* clean amorphous InGaZnO₄, surface Ga atom (bonded to 3 O, and to W of the adsorbate; 1.8 Å below the adsorbate-free surface's top heavy atom) beside intact adsorbed W(CO)6, coverage = 0.86/nm2: r²SCAN on r²SCAN+rVV10 geometries (remark: one small patch, and a learned potential made the glass; a bond of the surface opens) ground-state QTAIM charge of Ga 1.47 e, Bader charge on Ga in the core-hole state, including the charge of the hole 1.63 e
* reactant complex of the gas-phase oxidative addition RhCp + NH3 → RhH(NH2)Cp, triplet spin state: ωB97M-V//ωB97X-D3(BJ) (remark: not checked against measurements) H(298 K) − ΣH(free reactants, 298 K) -99.8 kJ/mol
* OH⁻-induced splitting of Si(OSiH₃)₂(OH)-OSiH₃ (SiO₂ model cluster) at its Si–O bond under aqueous conditions, associative attack at 1 molar etchant, with 3 more water molecules included explicitly: ωB97M-V/SMD//B3LYP-D4 (remark: this method missed its lab check) E_el(reactant complex) − E_el(separated reactants) -93.5 kJ/mol, relative electronic energy of TS1 (Si–O formation and 2 H transfers, separated reactants taken as zero) -35.2 kJ/mol, adduct-intermediate electronic energy measured from the reactants at infinite separation -98.1 kJ/mol, E_el(TS2, Si–O cleavage) − E_el(separated reactants) -60.1 kJ/mol, product complex (PC) electronic energy relative to infinitely separated reactants -91.0 kJ/mol
* gas-phase reaction WO(OiPr)4 → WO(OH)(OiPr)3 + propene: r²SCAN-D4//PBE0-D3(BJ) (remark: not checked against measurements) ΔH_rxn at 298 K 77.6 kJ/mol
* gas-phase abstraction WH2Cp2 + CH3 → WHCp2 + CH4: ωB97M-V//ωB97X-D3(BJ) (remark: this method missed its lab check on transition metals' reaction enthalpies; strong spin-orbit coupling is left out) Δ_rH(298 K) -136.0 kJ/mol, Gibbs free energy change for the reaction at 100 °C and 1 bar -136.1 kJ/mol, Gibbs free energy change for the reaction at 200 °C and 1 bar -135.6 kJ/mol, Gibbs free energy change for the reaction at 300 °C and 1 bar -134.9 kJ/mol, Gibbs free energy change for the reaction at 400 °C and 1 bar -133.9 kJ/mol
* α-Al₂O₃ [R-3c, no. 167], Nᵢ, q = -3, defect density 1×10²⁰ cm⁻³, without phonon-carrier scattering, orientational average: HSE06 (partly with r²SCAN force constants) + T-matrix and Boltzmann transport (remark: the same calculation in r2SCAN missed its lab check on dopants that give free carriers; the defect's scattering is probably a little low) phonon thermal conductivity at 200 K 44.5 W/mK, phonon thermal conductivity at 400 K 20.1 W/mK, phonon thermal conductivity at 600 K 13.9 W/mK
* the gas-phase reaction MoCpMe(CO)3 + H2 → MoHMe(CO)3 + CpH: CCSD(T)//PBE0-D3(BJ) (remark: not checked against measurements; the saddle lies below the separated products; oxidative addition wasn't searched) enthalpy of activation at 298 K (one step, relative to separated reactants) 254.3 kJ/mol
* tricarbonyl(1,3-cyclohexadiene)ruthenium adsorbed on bare TiN(100), 0.86 intact molecules per nm²: vdW-DF2 minimum C-Ti distance between adsorbate C and surface Ti 2.21 angstrom
* amorphous multicomponent oxide with In, Ga and Zn cations in a mole ratio of 3:1:2, H atom (neighbours In at 1.74 Å (which has 4 O); nearest O at 2.37 and 2.60 Å) at interstitial H (charge -1; as H on metal; nearest metals In at 1.7 Å, Zn at 2.4 Å, Zn at 2.4 Å, Zn at 2.5 Å and In at 2.8 Å): HSE06 on r²SCAN geometries (remark: such values missed their lab check, which had only other elements; a learned potential made the glass; usually not the lowest form at this charge) nuclear quadrupole coupling constant C_Q of ²H 0.059 MHz, η (EFG) 0.09
* P-for-S substitution in suspended single-layer SnS with puckered (phosphorene-like) structure: HSE06 (remark: not checked against measurements) formation energy when neutral (from black P and α-S) 2.00 eV
* t-ZrO₂, Pdᵢ: HSE06 (remark: a lower state may be missing; this method missed its lab check on levels) PL FWHM (300 K, hole capture, initial charge +1) 0.75 eV
* H-covered Si(001)-2×1, strained by +1.5% in its plane, reaction H* + H* → H2(g) (recombinative desorption) at the two atoms of one dimer (Si-H and Si-H), 2.44 nm² cell: HSE06-D3(BJ)//r²SCAN+rVV10 (remark: not checked against measurements) reaction energy ΔE_r to the isolated products 2.18 eV, surface reaction energy excluding product desorption 2.11 eV, desorption energy of the gas-phase product 0.07 eV
* gas-phase reaction InCp → In + Cp: a collision-limit estimate on r²SCAN-D4//PBE0-D3(BJ) (remark: not checked against measurements; spin-orbit coupling is treated only roughly) log₁₀ of the upper-bound high-pressure-limit rate coefficient in s⁻¹ at 200 °C -16.1, log₁₀ of the upper-bound high-pressure-limit rate coefficient in s⁻¹ at 300 °C -10.3, log₁₀ of the upper-bound high-pressure-limit rate coefficient in s⁻¹ at 400 °C -6.2
* polar Pca2₁ phase of HfO₂ with 6.25 cat.% Si, (001) film, -1% biaxial strain, one Hf₃₀Si₂O₆₄ SQS, lowest-barrier unconstrained switching path found, 32 f.u.: HSE06 on r²SCAN+rVV10 geometries (remark: not checked against measurements; the path passes a structure below both polar states) switching barrier E_b 9.1 meV per formula unit
* PhSH adsorbed on bare Mo(110), 0.89 intact molecules per nm²: vdW-DF2 (remark: the same calculation in r2SCAN+rVV10 missed its lab check; at best metastable, as a reacted form is lower in r2SCAN+rVV10) adsorption energy, defined as E(adsorbate/surface) − E(surface) − E(free adsorbate) -1.23 eV
* conversion of H₂O* + O* into 2 OH* on the Ir(111) slab: optB88-vdW//rev-vdW-DF2 (remark: the same calculation in rev-vdW-DF2 missed its lab check; the top lies below the separated reactants or products) barrier height from the separately adsorbed reactants 0.28 eV
* Al₀.₇₅Sc₀.₂₅N (wurtzite), Y content 16.7% of cation sites, (0001) monodomain film, in-plane biaxial strain -3%, a single quasi-random Al₂₈Sc₁₂Y₈N₄₈ configuration: r²SCAN+rVV10 clamped-ion contribution to the piezoelectric constant e33 -0.69 C m⁻², e33, ionic part 2.43 C m⁻², clamped-ion elastic modulus C33 373 GPa
* zinc-blende GeSi, Ca(Si), off-center calcium in the -2 charge state, ordered host model: r²SCAN Ca displacement from the ideal lattice site 0.94 angstrom
* Sc–Mn pair (neutral atoms, isolated), lowest state found, E_int/V_nn, with V_nn the nuclear repulsion energy: scalar-relativistic r²SCAN (remark: not checked against measurements) φ(r = 1.8 Å) -0.000126, φ(r = 2 Å) -0.000213
* cubic Y2O3 [Ia-3], Mo on Y's site, on the 8a site with 6 O neighbours at a mean 2.28 Å: DD-RSH-CAM spectral width of the emission at T = 300 K (e⁻ capture, initial q = +2) 0.76 eV
* amorphous In-Ga oxide (In:Ga = 1:1), O atom (bonded to 1 In and 2 Ga; to 2 In and 2 Ga without the defect; 2.31 Å from the defect) at an O vacancy holding one H (charge +1; as H on metal; the missing O was bonded to 1 In and 2 Ga; nearest metals Ga at 1.8 Å, In at 2.0 Å, Ga at 2.7 Å, Ga at 3.0 Å and In at 3.2 Å): LAK on r²SCAN geometries (remark: such values missed their lab check; a learned potential made the glass; the sign means little, as η is near 1) ¹⁷O quadrupole coupling constant (C_Q) 3.62 MHz
* gallium zinc oxide (amorphous, 1 Ga per 1 Zn), O atom (bonded to 2 Ga and 1 Zn; 3.27 Å from the defect) at an O vacancy (charge 0; the missing O was bonded to 2 Ga and 2 Zn; nearest metals Zn at 1.7 Å, Ga at 1.8 Å, Ga at 1.8 Å, Zn at 2.6 Å and Zn at 3.1 Å): LAK on r²SCAN geometries (remark: such values missed their lab check; a learned potential made the glass; the sign means little, as η is near 1) ¹⁷O quadrupole coupling constant (C_Q) -4.41 MHz
* BaZn₂Sn₂ [P4/nmm, no. 129], DFT-r2SCAN optimised crystal structure: r²SCAN product of bulk resistivity and electron mean free path for current along a, with constant mean free path 17.3 ×10⁻¹⁶ Ω m², ρλ along the c axis at constant λ 94.2 ×10⁻¹⁶ Ω m², ρ·λ (constant-MFP model, with ρ taken as 3/Tr σ) 23.8 ×10⁻¹⁶ Ω m²
* SiO₂(101) surface (α-cristobalite) bearing 4.9 OH/nm² as single silanols, reaction O-Zr(C5H5)(NMe2)2* + H → O-Zr(C5H5)(NMe2)* + HNMe2 (ligand's removal by a hydrogen atom; following O-H* + ZrCp(NMe2)3 → O-Zr(C5H5)(NMe2)2* + HNMe2; the grafted Zr is bonded to one O of the surface), periodic surface cell, 1.63 nm²: HSE06-D3(BJ)//r²SCAN+rVV10 (remark: not checked against measurements; other bonds change too) reaction energy from separated reactants to separated products -0.80 eV, reaction energy from separated reactants to adsorbed products, before desorption -1.92 eV, desorption energy of the gas-phase product 1.12 eV
* substitutional Cu at the Mo site 4.6 Å below the Mo/Si-terminated (110) surface of tetragonal MoSi₂: rev-vdW-DF2 (remark: this method missed its lab check on pure metals) E_sub (Cu replacing Mo, solid Cu and Mo as references) 3.10 eV
* gaseous RhOF⁻, quartet, anion of: fluorooxorhodium: ωB97X-D3(BJ) Rh–O distance 1.738 angstrom, Rh–F distance 2.004 angstrom, θ_F-Rh-O 180 deg
* gaseous HfCp2Me, name: bis(cyclopentadienyl)(methyl)hafnium: B2GP-PLYP-D3(BJ)//ωB97X-D3(BJ) (remark: not checked against measurements; more diffuse functions might bind the anion more) adiabatic electron affinity EA_ad 0.22 eV, vertical detachment energy (VDE) of the anion 0.28 eV
* gaseous CO2⁻, doublet, anion of: carbon dioxide: ωB97X-D3(BJ) (remark: the ion is at best metastable) harmonic frequency 1 of 3 (lowest to highest) 686 cm-1, harmonic frequency 2 of 3 (lowest to highest) 1249 cm-1, harmonic frequency 3 of 3 (lowest to highest) 1771 cm-1
* Be-doped 180° (010) domain wall (Be on the Hf site) in the polar orthorhombic Pca2_1 phase of Hf₀.₅Zr₀.₅O₂, wall: locally Pbca with tetragonal pattern reversed and polar layers in register, cation order: alternating planes along c, charge: -2, defect position: (0, 0, 0) in nonpolar parent cell, wall area per defect: 53 Å², wall motion: O crosses cation plane: PBEsol on r²SCAN+rVV10 geometries (remark: not checked against measurements; uncorrected for its images' field, which can attract the wall) E_a for the wall step through the defect, easier direction 0.820 eV, energy barrier for the DW to step through the point defect, hard direction of motion 0.868 eV, highest overall energy barrier for domain-wall motion past the defect in the easier direction 0.871 eV, highest overall energy barrier for domain-wall motion past the defect in the harder direction 0.874 eV
* an isolated pair of neutral B and Cl atoms, lowest electronic state found, relative to the separate atoms: scalar-relativistic r²SCAN (remark: not checked against measurements) interaction energy ΔE_int at 0.07 Å 10969.0 eV, interaction energy ΔE_int at 0.1 Å 6509.0 eV, interaction energy ΔE_int at 0.125 Å 4584.8 eV, interaction energy ΔE_int at 0.15 Å 3402.1 eV, interaction energy ΔE_int at 0.2 Å 2075.2 eV, interaction energy ΔE_int at 0.25 Å 1360.4 eV
* Lu₂Au₂In [P4/mbm, no. 127], DFT-r2SCAN optimised crystal structure: LAK product of bulk resistivity and electron mean free path for current along a, with constant mean free path 27.7 ×10⁻¹⁶ Ω m², ρλ along the c axis at constant λ 8.89 ×10⁻¹⁶ Ω m², ρ·λ (constant-MFP model, with ρ taken as 3/Tr σ) 16.2 ×10⁻¹⁶ Ω m²
* gaseous HfCl3(NMe2)⁻, doublet, anion of: trichloro(dimethylamido)hafnium: ωB97X-D3(BJ) Hirshfeld charge of the hafnium atom 0.37 e, charge on each chlorine atom by Hirshfeld partitioning -0.36 e, Hirshfeld group charge q(NMe₂) -0.30 e, spin population (Hirshfeld) of the hafnium atom 0.80, Hirshfeld ρ_s per Cl atom 0.04, Hirshfeld spin population of the NMe2 group 0.08